First-principles data

| Crystal | System | Method | Remark | Solution energy (taking up hexagonal La2O3 and H2O and giving off monoclinic HfO2) [eV per La] | Magnitude of the change on doping in the vacuum-level step [eV] |
|---|---|---|---|---|---|
| substrate-free HfO2 film 6 cation layers thick, cut parallel to the (-111) plane of the monoclinic P21/c crystal | bare, doped with 1 La for Hf and 1 interstitial H per 44 Å² cell, dopants in the middle layers | LDA on r²SCAN+rVV10 geometries | not checked against measurements | 0.630 | 0.58 |